Calculated properties

Hf4VC5 in I4/mmm by hybrid DFT (HSE06) => calculated VBM–CBM gap 0.00 eV
W3Mo2Ni in Amm2 by DFT-PBEsol => N(E) within ~0.2 eV of EF 0.833 states/eV per atom
Cr1 Se4 Ta2 Te2 in P3m1, trigonal by rVV10 (remark: not the ground state; doubtful) => ΔEf -0.48 eV/atom
Bi3 Se4 in R-3m, rhombohedral, I_Se center (6-fold site), site fraction 1/16 by r²SCAN+D3(BJ) => substitutional energy 0.95 eV
Hf2 S1 Se3, neutral v_Hf center (site 3 of 3) in a sheet, 36-atom supercell by DFT-PBEsol (remark: doubtful: the moment doesn't fit the electron count, so bands are partly filled on this k-mesh) => total spin moment per cell 1.558 μB, largest local magnetic moment (spin contribution) 0.215 μB
(010)-oriented In1 N6 Sc2 Y3 surface in Cmmm, orthorhombic, 21.3 Å slab by r²SCAN+D3(BJ)-ATM => CBM depth below vacuum 2.78 eV
Br6 Ge1 Pb2 in P-31m, trigonal, 2D slab, 1 layer thick by r²SCAN+rVV10 => ΔEf -1.01 eV/atom
D011 nickel trialuminide, Pb_Al center (3-fold site), site fraction 1/24 by DFT (r2SCAN) => substitutional energy 2.17 eV
NiCu3 in I4/mmm, (100) surface, 8.9 Å film by HISS => N(E) within ~0.2 eV of EF 0.219 states/eV per atom
Ni1 Se4 V2, film, in (010) orientation,, ≈8 Å thick, Se → S substitution at the outermost Se sites by DFT-PBEsol => net spin moment 0.19 Bohr magnetons per atom
ZrS3 (zirconium trisulphide) in P2_1/m, monoclinic, Fe_S center (site 1 of 3), 4.17% Fe substitution by CAM-B3LYP (remark: doubtful: the k-mesh, or the interpolation on it, may be too coarse) => calculated widest DOS gap near the Fermi level EF 4.462 eV, calculated occupied-unoccupied gap 4.462 eV [experiment: undoped ZrS3 (monoclinic, P21/m): optical gap 2.17 eV (single crystal, optical transmission)]
Hf1 I6 Ti1 in P-31m, trigonal, neutral Ar_i center, 24-atom supercell by hybrid DFT (HSE06) (remark: doubtful: the cells may differ in a second way, such as a distortion that only some of them made, so their differences needn't come from the stated change) => total spin moment per cell 6 μB, largest local magnetic moment (spin contribution) 1.560 μB
Cd3Zn4O7 in Cm, Cu substituting for Zn (site 3 of 4), 1 in 12 by BEEF-vdW (remark: doubtful: it includes the strain energy of another functional's geometry) => substitutional energy 2.43 eV
K2NiF4-type dibarium stannate, Co_Sn center, site fraction 1/5 by PBEsol+SOC => total spin moment per cell 0.999 μB, largest local magnetic moment (spin contribution) 0.790 μB, maximum on-site orbital magnetic moment (absolute value) 0.519 μB
(010)-oriented Be2 Te3 Zn1 surface in Cc, monoclinic, 18.3 Å slab by HISS+SOC => calculated Eg^dir 2.877 eV
CoRhF6 in R-3, (11-20) surface, 7.4 Å film by r²SCAN+rVV10 => calculated VBM–CBM gap 0.16 eV
(10-10)-oriented Cu2 Mg1 Sc1 surface in P6_3/mmc, hexagonal, 11.4 Å slab by hybrid DFT (HSE06) => N(E) within ~0.2 eV of EF 0.543 states/eV per atom
Sc2HfGe2 in P4/mbm, (100) surface, 3.6 Å film by HSEsol => N(E) within ~0.2 eV of EF 0.772 states/eV per atom
SrMg2PtGe in I4mm by r²SCAN+SOC => N(E) within ~0.2 eV of EF 0.393 states/eV per atom
(10-10)-oriented Co2 Ga4 Ir1 Ni1 surface in R-3m, rhombohedral, 5.9 Å slab by DFT-PBEsol => N(E) within ~0.2 eV of EF 0.525 states/eV per atom, spin polarization around the Fermi energy -1.84 %, largest local magnetic moment (spin contribution) 0.658 μB
(11-20)-oriented Ga1 Si1 Sr1 surface in P-6m2, hexagonal, 10.4 Å slab by hybrid DFT (HSE06) => vacuum work function 3.71 eV
Cu1 Sb2 Ti5 in C2/c, monoclinic by hybrid DFT (HSE06) => N(E) within ~0.4 eV of EF 0.695 states/eV per atom
(100)-oriented Ag1 Pd2 Sr2 surface in P4/mbm, tetragonal, 14.8 Å slab by hybrid DFT (HSE06) => vacuum work function 2.30 eV
Ce3 Sb5 Ti1 in P6_3/mcm, hexagonal, In_Sb center (8-fold site), site fraction 1/20 by DFT-PBEsol => a-axis length 9.177 angstrom, c lattice constant 6.141 angstrom, average distance from the dopant site to its 8 nearest neighbors 3.227 angstrom, relative change in mean atomic volume -0.276 %
(101)-oriented Ga4 Mn1 Ru5 surface in P4/mmm, tetragonal, 11.7 Å slab by PET-OMat-S (machine-learned potential) => E_surf 2.26 J/m2
Co1 Fe1 Rh2 Ti8 in I4/mmm, tetragonal by DFT (LDA) (remark: doubtful: it includes the strain energy of another functional's geometry) => mixing energy relative to Ti4CoRh and Ti4FeRh in the P4/mmm structure 1.192 meV atom⁻¹
K3 Sb2 in C2/c, monoclinic by vdW-DF3-opt2 => N(E) within ~0.2 eV of EF 0.795 states/eV per atom
O6 Sb1 Sr2 Tl1 in R-3, rhombohedral, Ge_Tl center, site fraction 1/4 by DFT-PBEsol => substitutional energy -2.20 eV
Ag1 In1 Se1 Te1 in P2_1, monoclinic by MS0 (remark: doubtful: the gap is so narrow that the bands may be crossed or inverted) => calculated VBM–CBM gap 0.03 eV
Cd7 Se6 Te1 in R3m, rhombohedral, neutral Cd_i center, relative to the pure elements, supercell of 42 atoms by PET-MAD-S 1.6 (machine-learned potential) => formation energy 1.78 eV
Ag2 Cu1 Ta1 Te4 in P-42m, tetragonal by vdW-DF-cx => cell volume per atom 28.9 Å³/atom
(10-10)-oriented Ba1 Pt3 surface in R-3m, rhombohedral, 5.2 Å slab by HSE12s => vacuum work function 3.38 eV